## Ti$_2$VZn in No. 123
TM results
calculated energy band gap: 0.00 eV

## Li$_2$NaAsBr$_6$ in R$\bar{3}$, #148
PET-OMat-S (machine-learned potential) results
K$_0$: 13 GPa

## CaCu$_2$SiS$_4$ in No. 121
LDA results
minimum optical phonon frequency ω$_{min}$ at the Γ point (imaginary modes negative): 53.60 1/cm

## ordered In$_{0.25}$Ga$_{0.75}$Sb in No. 38
PET-OMAD-S+D3(BJ) (machine-learned potential) results
G$_{Hill}$: 24.30 GPa
modulus of elasticity (Hill average): 62.61 GPa
Hill-averaged Poisson ratio: 0.288
estimated Vickers hardness (empirical correlation): 3.670 GPa
speed of sound (longitudinal, polycrystalline): 3.747 km/s
aggregate shear-wave velocity V$_S$: 2.044 km/s

## Ga$_2$AlIn$_2$As$_5$ in No. 160
PBEsol results
K$_0$: 63 GPa

## CsAuF$_6$ in No. 166
PBE0-1/3+SOC results
calculated E$_g$^dir: 6.487 eV

## NaYSSe in No. 160
PET-OMat-S (machine-learned potential) results
minimum optical phonon frequency ω$_{min}$ at the Γ point (imaginary modes negative): 113.7 1/cm
isotropic average of the lattice thermal conductivity tensor at 300 K: 2.979 W m-1 K-1
κ$_{lat}$ ⊥ c at 300 K: 3.865 W m-1 K-1
κ$_L$ along the c axis at 300 K: 1.209 W m-1 K-1
mean κ$_{lat}$ of the monoisotopic crystal at T = 300 K: 3.009 W m-1 K-1

## In$_2$SeBr$_2$Cl$_2$ in No. 69
LDA results
enthalpy of formation: -0.64 eV per atom

## Lu$_2$TiO$_5$ in No. 15
SevenNet-l3i5 (machine-learned potential) results
enthalpy of formation: -3.42 eV per atom

## Hf$_2$PtH$_2$ in No. 139
r2SCAN+SOC results
near-Fermi-level density of states (DOS, window half-width ≈ 0.2 eV): 0.615 states/eV per atom

## SnSi$_5$ in No. 44
r²SCAN results
remark: without LO-TO splitting
highest phonon wavenumber at q = 0 (without LO–TO splitting): 502 1/cm

## SrO$_3$ in No. 41
PBEsol results
aggregate shear-wave velocity V$_S$: 2.136 km/s
Debye temperature (elastic): 296.7 K